Si dangling bond with three N back-bonds plus an added S atom near the interface between SiO2 and Si3N4, within non-crystalline Si3N4, 6.8 Å from interface no. 1
functional: HISS
remark: one site in one model; the glass itself may hold the carrier; a lower structure may be missing; the passivant also bonds to other atoms; the passivant doesn't stay bonded at the defect; the defect moves or rebonds away from this site; its rebonding leaves an atom further out short of a bond; the same calculation in HSE06 missed its lab check
+3/+1 trap level above the valence band edge of amorphous Si3N4: 0.76 eV

interstitial H near the a-Al2O3/a-Si3N4 interface, 0.5 Å from interface 2 in a-Al2O3, bonded to 1 O for q = +1 and to 2 Al for q = -1
functional: r²SCAN
remark: one site in one model; its depth differs with its charge; the same calculation in HSE06 missed its lab check
+1/-1 trap level above the valence band edge of amorphous Si3N4: 1.12 eV